tetragonal CsLiZnSe2 (I-4m2) by PET-OMat-S (machine-learned potential) → lowest optical-branch frequency at the BZ center (negative for an imaginary mode) 48.15 cm-1
tetragonal LuCoIrGe2 (I-4m2), -0.75% biaxial strain in the (001) plane by r²SCAN → lowest optical-branch frequency at the BZ center (negative for an imaginary mode) 93.82 cm-1
Mn3Pb (P63/mmc) by HSE06 → lowest optical-branch frequency at the BZ center (negative for an imaginary mode) 66.22 cm-1
monoclinic Si6CSn2Ge3 (C2), -0.8% biaxial strain in the (001) plane by r²SCAN → lowest optical-branch frequency at the BZ center (negative for an imaginary mode) 79.74 cm-1
Mg2HgZn3Te6 (P3m1), on the lattice of Cd2HgZn3Te6 by r²SCAN → lowest optical-branch frequency at the BZ center (negative for an imaginary mode) 19.67 cm-1
trigonal Sn2S2SeTe (P3m1) by rVV10 → lowest optical-branch frequency at the BZ center (negative for an imaginary mode) 24.17 cm-1
hexagonal LiO (P63/mmc), -1.5% uniaxial strain along [11-20], other dimensions held by PBEsol → lowest optical-branch frequency at the BZ center (negative for an imaginary mode) 133.4 cm-1
RbVTe3 (C2221) by PBEsol → lowest optical-branch frequency at the BZ center (negative for an imaginary mode) 33.93 cm-1